Simulation summary

crystal & case & functional & remark & result \\
\hline
amorphous In-Ga oxide (In:Ga = 2:1) & In atom (bonded to 5 O; to 6 O without the defect; 2.37 Å from the defect) at an O vacancy (charge +2; the missing O was bonded to 4 In; nearest metals In at 2.2 Å, In at 2.4 Å, In at 2.6 Å, In at 2.7 Å and In at 3.5 Å) & LAK on r²SCAN geometries & such values missed their lab check, which had only other elements; a learned potential made the glass & ¹¹⁵In quadrupolar coupling constant C_Q 305 MHz \\
the reaction MoH2Cp2* → MoHCp2* + H* on Mo(110) precovered with 10.3 CO per nm² & 1.75 nm² cell & rev-vdW-DF2 & this method missed its lab check on clean surfaces' barriers; any barrier to entering the layer is left out & TS energy vs. gas-phase reactant -1.41 eV \\
amorphous InGaO_x (In/Ga = 1/2) & Ga atom (bonded to 4 O; to 5 O without the defect; 2.19 Å from the defect) at an O vacancy holding one H (charge +1; as H on metal; the missing O was bonded to 3 Ga; nearest metals Ga at 1.7 Å, Ga at 1.9 Å, Ga at 2.2 Å, In at 3.2 Å and Ga at 3.7 Å) & HSE06 on r²SCAN geometries & such values missed their lab check; a learned potential made the glass; includes a lasting rearrangement of the glass & ⁷¹Ga quadrupolar coupling constant C_Q -17.8 MHz \\
single Pd atom adsorbed on clean RuAl(110) & - & RPBE & the same calculation in r2SCAN+rVV10 missed its lab check on metal adatoms & adatom adsorption energy E_ads (gas-phase atom as zero, negative if bound) -3.261 eV \\